Simulation summary

According to r²SCAN+rVV10 on r²SCAN geometries, the recoil ejection of HfCl4 from the surface of bare amorphous HfO₂ plus 7.5 HCl/nm² (HfCl₄ kicked as a unit along the outward surface normal, shared ligands included, bound by 2 Hf-Cl and 2 Cl-Hf bonds, Hf 2.09 Å below the topmost atom, 1.19 nm² supercell, T = 0 K) (remark: not checked against measurements; a learned potential made the glass) has an energy required to fully detach neutral HfCl₄ without re-optimisation of either fragment of 5.20 eV.